Computed values

| Crystal | Symmetry | System | Theory | Remark | Formation energy [eV] |
|---|---|---|---|---|---|
| AuCo2S4 | I41/amd | neutral cobalt vacancy, 28-atom supercell, referenced to the pure elements | HSE06 | doubtful: it includes the strain energy of another functional's geometry | 4.58 |
| TiNi5Cu2 | I4/mmm | neutral Ti vacancy, 32-atom cell, from the pure elements | PBEsol | - | 4.12 |
| Zn2Cu3Ta | P4/mmm | neutral tantalum vacancy, 24-atom supercell, referenced to the pure elements | vdW-DF-cx | doubtful: it includes the strain energy of another functional's geometry | 2.58 |
| LuNi4Cd | F-43m | neutral Ni-on-Cd antisite, 24-atom cell, from the pure elements | HSE06 | doubtful: it includes the strain energy of another functional's geometry | 1.00 |